Within DFT-r2SCAN, Ti5CoSb2 (I4/mcm) is found to have a ratio of the second-greatest to the greatest of the three principal plasma energies of 0.72, a share of sunlight that a flat surface absorbs of 45 %, a transmittance of daylight through a film 10 nm thick of 23 %, a plasmonic quality −ε1/ε2 at 633 nm of 0.00, a reflectance at 633 nm of 53 % and a contrast of the reflectance between polarisations at 633 nm of 6 points.
Within Boltzmann equation in r2SCAN+rVV10, As2TeSe2 (C2/m) is found to have a share of the lattice thermal conductivity that is tunnelling between modes at 300 K by the Boltzmann equation in r2SCAN of 11.71 %, a ratio of the best direction's lattice thermal conductivity to the worst's at 300 K by the Boltzmann equation in r2SCAN of 5.04, a lattice thermal conductivity in its worst direction at 300 K by the Boltzmann equation in r2SCAN of 0.54 W/(m K), a mean width of the phonons, as a share of their frequency, at 300 K by the Boltzmann equation in r2SCAN of 5.09 % and a mean lattice thermal conductivity at 300 K by the Boltzmann equation in r2SCAN of 1.39 W/(m K).
Na2Au3Sn5 (Cmc21) was studied in DFT-r2SCAN, where its plasma energy in r2SCAN equals 2.91 eV, its resistivity at 300 K of a square wire 8 nm wide in r2SCAN equals 55.5 μΩ cm, its phonon-limited resistivity at 77 K by Ziman's formula in r2SCAN equals 11.39 μΩ cm, its Drude lifetime of the electrons at 300 K in r2SCAN equals 11.2 fs, its rise of the phonon-limited resistivity with temperature at 300 K in r2SCAN equals 0.341 % per K and its ratio of the highest to the lowest resistivity by direction equals 2.94.
Within r2SCAN+rVV10, KCo2N2 (I4/mcm) is found to have a largest atomic moment of 1.05 μB, a magnetisation of 0.00 T and a size of the spin polarisation at Fermi level of 0.00 %.
tetragonal TlSe (I4/mcm) was studied in r2SCAN, on the structure from HSEsol, where its electronic permittivity in r2SCAN equals 10.51. In experiments on it, the electronic permittivity is 12.
Within DFT-r2SCAN, Ho3Fe4Ge4 (Immm) is found to have a chroma C* of 4, a lightness L* of 75.7, a redness a* of 0.00, a yellowness b* of 4, a least plasma energy over polarisations of 1.32 eV and a ratio of the second-greatest to the greatest of the three principal plasma energies of 0.61.
BaAl2Sb2O7 (R32) was studied in DFT-HSE06, where its calculated least direct gap equals 4.78 eV, its calculated band gap with spin-orbit coupling equals 4.48 eV, its density equals 4.37 g/cm³ and its energy above competing phases equals -10 meV/atom.
Within DFT-r2SCAN, the (001) surface of MnTaO4 (P-1) is found to have a surface energy of 0.8 J/m².